Computed values

La<sub>2</sub>AuSb<sub>4</sub> [P-4m2] by revTPSS => ΔH<sub>f</sub> -0.86 eV atom⁻¹